amorphous InGaZnO<sub>4</sub> quenched at 270 K/ps, H atom (neighbours In at 1.79 Å (which has 5 O), Zn at 1.96 Å (3 O); nearest O at 2.50 and 2.74 Å) at an O vacancy holding one H (charge 0; as H on metal; the missing O was bonded to 2 In and 1 Ga; nearest metals Ga at 1.9 Å, In at 2.3 Å, Zn at 2.7 Å, In at 2.7 Å and In at 3.6 Å) by LAK on r2SCAN geometries (remark: not checked against measurements; a learned potential made the glass; it may ionize in a larger cell; this form is never the stable one in HSE06) → isotropic ¹H hyperfine coupling 55.3 MHz, principal ¹H hyperfine value (smallest in size) 51.5 MHz, principal ¹H hyperfine value (middle in size) 52.1 MHz, principal ¹H hyperfine value (largest in size) 62.2 MHz
amorphous Ga-Zn mixed oxide with a molar Ga-to-Zn ratio of 1:1, H atom (neighbours Ga at 1.55 Å (which has 3 O); nearest O at 2.54 and 2.73 Å) at an O vacancy holding one H (charge 0; as H on metal; the missing O was bonded to 2 Ga and 1 Zn; nearest metals Ga at 1.8 Å, Ga at 1.8 Å, Ga at 3.5 Å, Zn at 3.6 Å and Zn at 3.6 Å) by LAK on r2SCAN geometries (remark: not checked against measurements; a learned potential made the glass; this form is never the stable one in HSE06) → isotropic ¹H hyperfine coupling 137 MHz, principal ¹H hyperfine value (smallest in size) 131 MHz, principal ¹H hyperfine value (middle in size) 133 MHz, principal ¹H hyperfine value (largest in size) 148 MHz
amorphous In-Zn mixed oxide with a molar In-to-Zn ratio of 1:3, H atom (neighbours Zn at 1.66 Å (which has 3 O), Zn at 1.67 Å (3 O); nearest O at 2.72 and 2.85 Å) at an O vacancy holding one H (charge 0; as H on metal; the missing O was bonded to 4 Zn; nearest metals Zn at 1.9 Å, Zn at 2.1 Å, Zn at 2.1 Å, Zn at 2.7 Å and Zn at 3.3 Å) by LAK on r2SCAN geometries (remark: not checked against measurements; a learned potential made the glass; the structure isn't a minimum in HSE06; it may ionize in a larger cell; this form is never the stable one in HSE06) → isotropic ¹H hyperfine coupling 7.1 MHz, principal ¹H hyperfine value (smallest in size) 6.3 MHz, principal ¹H hyperfine value (middle in size) 6.6 MHz, principal ¹H hyperfine value (largest in size) 8.3 MHz
amorphous In-Zn mixed oxide with a molar In-to-Zn ratio of 2:1, H atom (neighbours In at 1.81 Å (which has 4 O), In at 2.02 Å (3 O); nearest O at 2.45 and 2.69 Å) at an O vacancy with one H 2.7 Å away (charge 0; as H on metal; the missing O was bonded to 3 In; the metals nearest to the vacant site are In at 1.7 Å, Zn at 2.4 Å, In at 2.5 Å, Zn at 2.5 Å and Zn at 3.2 Å) by DFT (r2SCAN) (remark: not checked against measurements; a learned potential made the glass; the structure isn't a minimum in HSE06; it may ionize in a larger cell; this form is never the stable one in HSE06) → isotropic ¹H hyperfine coupling 190 MHz, principal ¹H hyperfine value (smallest in size) 188 MHz, principal ¹H hyperfine value (middle in size) 189 MHz, principal ¹H hyperfine value (largest in size) 192 MHz